First-principles data

## AuMnSb (F-43m)
GGA-PBE results
remark: not the ground state
magnetic moment per atom: 1.55 Bohr magnetons per atom

## Ti₂InN (P6₃/mmc, #194), -2.25% uniaxial strain along [11-20], other dimensions held
r²SCAN results
electronic DOS in a window of about ±0.2 eV centered on the Fermi energy: 0.486 states/eV per atom
energy relative to the unstrained structure: 6.750 meV atom⁻¹
uniaxial normal stress (compression negative): -6.860 GPa

## Zr₂SSe₃ (P3m1, #156)
GFN1-xTB (tight binding) results
remark: doubtful: it relaxed to a cell whose proportions differ from the given one's by over 8%
average volume per atom: 23.7 Å³ per atom

## Ga₂AlN₃ (P3m1, #156), +1.5% uniaxial strain along [11-20]
DFT-LDA results
hole effective mass m_h* harmonically averaged over directions: 0.504 m₀
energy relative to the unstrained structure: 2.194 meV atom⁻¹
uniaxial normal stress (compression negative): 4.396 GPa

## InGa₅N₆ (Cm, #8), +4.5% biaxial strain in the (001) plane
GGA-PBEsol results
longest N bond length in the first coordination shell: 2.161 angstrom
out-of-plane strain normal to (001): -3.616 %

## ScPb2TaO6 (Pmm2)
r²SCAN results
calculated VBM–CBM gap: 3.08 eV

## GeSiC2 (P-6m2), +0.75% biaxial strain in the (0001) plane
r2SCAN+rVV10 results
average volume per atom: 15.4 Å³ per atom

## WMo₂ReS₈ (P3m1, #156), +2.25% biaxial strain in the (0001) plane
PBE+D3(BJ) results
average volume per atom: 17.8 Å³ per atom